Q: What does DFT (r2SCAN) give for the copper molybdenum tungsten oxide Cu₄Mo₃WO₁₄ (No. 1) (remark: doubtful)?
A: The me* is 4.82 m₀.

Task: estimate the r2SCAN+D3(BJ)-ATM result for a (100) slab of titanium vanadium nitride TiV₂N (No. 129) (9.0 Å film).
Answer: surface energy 3.17 J/m²

Task: estimate the mBEEF result for the (110) surface of PdNi3 (P4/mmm) (7.3 Å film).
Answer: WF 4.83 eV

Q: What does DFT-PBEsol give for a Cs atom occupying a K lattice site (site 1 of 2) in potassium barium tin iodide K₂BaSnI₆ (No. 146) (1 in 6)?
A: The calculated widest band gap in the vicinity of the Fermi level is 2.816 eV and the calculated gap between the highest occupied and lowest unoccupied levels is 2.816 eV.

Task: estimate the hybrid DFT (HSE06) result for a (100) slab of Fe-Ga compound Fe₅Ga (No. 12) (10.4 Å film).
Answer: WF 3.76 eV

Q: What does DFT (LDA) give for a (112̄0) slab of magnesium yttrium aluminum germanide MgYAlGe₂ (No. 156) (6.4 Å film)?
A: The WF is 4.40 eV.

Q: What does hybrid DFT (HSE06) give for a (112̄0) slab of cesium bromide CsBr₃ (No. 166) (12.8 Å film)?
A: The average nearest-neighbor distance ⟨dNN⟩ is 2.838 Å, the film thickness measured between the outermost atomic centers is 10.29 Å and the shortest interatomic distance is 2.541 Å.

Q: What does MS1 give for a neutral vacant Cs site in Cs-Mg-Pb compound Cs₂MgPb (No. 63) (32-atom cell)?
A: The total spin moment ms of the cell is 0.995 μB and the largest atomic spin magnetic moment is 0.048 μB.

Q: What does OFR2 give for a neutral vacant Sr site (site 2 of 2) in strontium copper oxide Sr₅Cu₂O₈ (No. 139) (45-atom cell, from the pure elements) (remark: doubtful: it includes the strain energy of another functional's geometry)?
A: The formation energy E_f is 7.24 eV.

Task: estimate the DFT (r2SCAN) result for a (110) slab of Au-Ag-Cu compound AuAgCu₂ (No. 47) (6.6 Å film).
Answer: WF 4.77 eV

Task: estimate the HSE03 result for Ti₇C₃N₄ (No. 166).
Answer: D(E) averaged from about 0.4 eV below to about 0.4 eV above EF 0.264 states/eV per atom

Task: estimate the PBEsol+DMFT result for TiZrSe₂Te₂ (No. 10).
Answer: largest screened d-shell local moment in the paramagnetic phase 0.089 μB, largest instantaneous d-shell moment m_inst 1.515 μB and mass enhancement m*/m 1.090

Task: estimate the DFT-PBEsol result for a Zn atom occupying a Pt lattice site (next to 4 Cu and 8 Pt) in platinum copper antimonide Pt₆CuSb (No. 123) (1 in 24).
Answer: D(E) averaged from about 0.4 eV below to about 0.4 eV above EF 0.684 states/eV per atom

Q: What does DFT-PBEsol give for the Mg-La-Ag compound MgLaAg₂ (No. 194)?
A: The D(E) averaged from about 0.2 eV below to about 0.2 eV above EF is 0.850 states/eV per atom.

Q: What does PET-OMat-S (machine-learned potential) give for a neutral S vacancy (next to 6 Ba) in Ba3SnS4 (Pmm2) (32-atom cell, from the pure elements)?
A: The formation energy E_f is 4.08 eV.

Q: What does WC give for the (11-20) surface of BaHfAu2Ga2 (P-6m2) (4.4 Å film) (remark: doubtful: it includes the strain energy of another functional's geometry)?
A: The surface energy is 1.32 J/m².

Q: What does HSE12 give for a two-dimensional crystal of Hf₂SSe₃?
A: The VBM depth below vacuum is 6.49 eV.

Task: estimate the r2SCAN+rVV10 result for a Cd atom occupying a Zn lattice site in Sc-Ru-Zn compound Sc₂RuZn₄ (No. 129) (1 in 16).
Answer: D(E) averaged from about 0.4 eV below to about 0.4 eV above EF 0.242 states/eV per atom

Q: What does r2SCAN+rVV10 give for Sb substituting for Bi (5-fold site) in AuSnBi2 (P4/nmm) (1 in 16)?
A: The D(E) averaged from about 0.4 eV below to about 0.4 eV above EF is 0.500 states/eV per atom.

Task: estimate the DFT-PBEsol result for a (111) slab of vacancy-ordered double perovskite ZrCs₂Cl₆ (12.0 Å film).
Answer: surface energy 0.06 J/m²

Q: What does DFT-PBEsol give for a (110) slab of cesium gold bromide Cs₅AuBr₄ (No. 139) (14.4 Å film)?
A: The EA is 1.82 eV.

Task: estimate the hybrid DFT (HSE06) result for an As atom occupying a P lattice site (site 1 of 2) in In₄P₃Sb (No. 25) (1 in 12).
Answer: calculated widest band gap in the vicinity of the Fermi level 0.535 eV and calculated gap between the highest occupied and lowest unoccupied levels 0.535 eV

Task: estimate the PET-OMAD-S+D3(BJ) (machine-learned potential) result for a Sb atom occupying a Se lattice site (site 1 of 2) in Hf₅S₆Se₄ (No. 12) (1 in 12).
Answer: substitution energy E_sub 2.55 eV

Q: What does vdW-DF-cx give for a (110) slab of scandium titanium arsenide Sc₄TiAs₅ (No. 87) (11.9 Å film)?
A: The calculated energy band gap is 0.00 eV.